Computed values

At the r2SCAN level, ZrIBr (space group Pnnm) shows a mass density of 5.59 g cm⁻³, a formation energy ΔE_cp relative to the most competing phases of 28 meV/atom and a cohesive energy per atom of 4.00 eV/atom.